Simulation summary

interstitial-type H defect near the interface of an orthorhombic Hf0.5Zr0.5O2(100) layer on non-crystalline SiO2 (site in a-SiO2 at 6.4 Å from interface no. 1, bound to 1 O in the +1 state and to 1 Si in the -1 state) was studied in HISS (remark: one site in one model; a metastable level in HSE06; the H stays a proton, with its electrons on the stack's own atoms; its depth differs with its charge; the same calculation in HSE06 missed its lab check), where its position of the 0/-1 level above the valence-band top of orthorhombic Hf0.5Zr0.5O2 equals 4.56 eV.